Computed values

Compound, Symmetry, System, Method, Remark, Result
monoclinic Ge6Si5C3, Cm, pressurized to 4 GPa, DFT (PBEsol), -, electronic density of states near the Fermi level (within about 0.4 eV) 0.101 states/eV per atom
orthorhombic indium antimonide, Pmna, uniaxial strain ε = -3% along [001], r2SCAN meta-GGA, -, electronic density of states near the Fermi level (within about 0.4 eV) 0.491 states/eV per atom; uniaxial stress σ (positive in tension) -2.700 GPa
trigonal MnCo3Ga2, P-3m1, -, optB88-vdW, -, electronic density of states near the Fermi level (within about 0.4 eV) 0.644 states/eV per atom; spin polarisation in the vicinity of the Fermi level 37.87 %; maximum site-projected spin moment 2.870 μB
cubic Zr3As4, I-43d, uniaxial strain ε = -2.4% along [001], WC, -, electronic density of states near the Fermi level (within about 0.4 eV) 0.262 states/eV per atom
triclinic YTiAu6, P1, -, r2SCAN meta-GGA, -, electronic density of states near the Fermi level (within about 0.4 eV) 0.475 states/eV per atom
Mn13Sn3, Pm-3m, -, DFT (PBEsol), doubtful, electronic density of states near the Fermi level (within about 0.4 eV) 1.238 states/eV per atom; spin polarisation in the vicinity of the Fermi level 28.19 %; maximum site-projected spin moment 3.291 μB
W2Fe6SiGe3, I4mm, -, vdW-DF-cx, -, electronic density of states near the Fermi level (within about 0.4 eV) 0.677 states/eV per atom
monoclinic In2Ga4AsPSb4, Cm, using the In2Al4AsPSb4 cell parameters, r2SCAN meta-GGA, -, electronic density of states near the Fermi level (within about 0.4 eV) 0.073 states/eV per atom